DFT results

We ran HSE06 hybrid DFT on monoclinic Mo2TiSe3Te3 [#8] and found that its density of states within about 0.4 eV of the Fermi level is 0.216 states/eV per atom.
When a cubic La2AuGe(110) slab [#225] (10.5 Å thin film) is calculated with r²SCAN+SOC, the density of states within about 0.2 eV of the Fermi level is 0.855 states/eV per atom.
We ran r2SCAN meta-GGA on the neutral point defect V_Al in tetragonal YGaAl2 [#123] (32-atom supercell, referenced to the pure elements) and found that its defect formation energy is 0.85 eV.
When L10 PtHg is calculated with HSE06 hybrid DFT, the density of states within about 0.2 eV of the Fermi level is 0.204 states/eV per atom and the mean Fermi velocity is 13.00 10⁵ m/s.